Within LAK on r2SCAN geometries, an In atom (bonded to 6 O; to 5 O without the defect; 3.38 Å from the defect) at an O vacancy (charge +2; the missing O was bonded to 4 In; nearest metals In at 1.8 Å, In at 2.3 Å, In at 2.7 Å, In at 2.7 Å and In at 3.4 Å) in amorphous In-Zn-O with In:Zn = 1:1 (remark: such values missed their lab check, which had only other elements; a learned potential made the glass; the structure isn't a minimum in HSE06; includes a lasting rearrangement of the glass) is found to have a C_Q (e²qQ/h) of ¹¹⁵In of -260 MHz.
An In atom (bonded to 6 O; 3.69 Å from the defect) at an O vacancy holding two H (charge +2; as one H on metal and a hydroxyl; the missing O was bonded to 1 In, 1 Ga and 2 Zn; nearest metals Ga at 1.8 Å, Zn at 2.1 Å, In at 2.3 Å, Zn at 2.5 Å and Zn at 3.3 Å) in amorphous InGaZnO4 (cooled at 270 K/ps) was studied in LAK on r2SCAN geometries (remark: such values missed their lab check, which had only other elements; a learned potential made the glass), where its C_Q (e²qQ/h) of ¹¹⁵In equals 166 MHz.
An In atom (bonded to 4 O; 2.81 Å from the defect) at interstitial H (charge +1; as a hydroxyl; nearest metals In at 2.6 Å, In at 2.6 Å, In at 2.8 Å, In at 2.8 Å and In at 3.5 Å) in amorphous In2O3 was studied in r²SCAN (remark: such values missed their lab check, which had only other elements; a learned potential made the glass), where its C_Q (e²qQ/h) of ¹¹⁵In equals 187 MHz and its quadrupolar asymmetry equals 0.67.
An In atom (bonded to 6 O; 2.65 Å from the defect) at interstitial H (charge +1; as a hydroxyl; nearest metals Zn at 2.5 Å, In at 2.7 Å, Zn at 2.7 Å, In at 2.8 Å and Zn at 2.8 Å) in amorphous In-Ga-Zn oxide (In:Ga:Zn = 3:1:1) was studied in HSE06 on r2SCAN geometries (remark: such values missed their lab check, which had only other elements; a learned potential made the glass), where its C_Q (e²qQ/h) of ¹¹⁵In equals 149 MHz.